Calculations on CuPdPt2O6 [Cmmm] with r²SCAN yield a volume per atom of 11.1 Å^3/atom. Calculations on Cs3Ca2F7 [I4/mmm] with r²SCAN yield a volume per atom of 20.2 Å^3/atom. Calculations on Ti5NbMn4 [P4/mmm] with r²SCAN yield a volume per atom of 14.4 Å^3/atom. With r²SCAN, we obtain for Mg3Au2 [P-3m1] a volume per atom of 19.9 Å^3/atom. Calculations on Ca2Pd4AuGa3 [P-4m2] with r²SCAN yield a volume per atom of 18.9 Å^3/atom. With r²SCAN+rVV10, we obtain for Ni3PtTe8 [C2/m] a volume per atom of 23.3 Å^3/atom. With r²SCAN+rVV10, we obtain for Rb2NaAcCl6 [P2_1/c] a volume per atom of 31.7 Å^3/atom. Calculations on ScHfZr4 [Immm] with r²SCAN yield a volume per atom of 22.7 Å^3/atom.